Within SOGGA, NbTiGe (P4/nmm) is found to have a formation energy of -0.6 eV per atom.

Within r2SCAN, MgPt₃O₆ (Cmmm) is found to have a formation energy of -1.1 eV per atom.

cubic LaAlO3 (Pm-3m) was studied in SevenNet-l3i5 (machine-learned potential), where its formation energy equals -3.3 eV per atom. Measurements on LaAlO3 (perovskite, R-3c) find a formation enthalpy of -1801.6 kJ/mol (298 K).

Within PBEsol, MoRe₂Ti (Fm-3m) is found to have a formation energy of -0.3 eV per atom.

Cd₂Ba₂As₂O (I4/mmm) was studied in r2SCAN, where its formation energy equals -1.1 eV per atom.

AuAgIn (F-43m) was studied in rSCAN, where its formation energy equals -0.1 eV per atom.

Fe₂SnI₆ (C2/m) was studied in HSE06 (remark: doubtful: it includes the strain energy of another functional's geometry), where its formation energy equals -0.7 eV per atom.

Within AM05, WZn (P21/m) is found to have a formation energy of 0.2 eV per atom.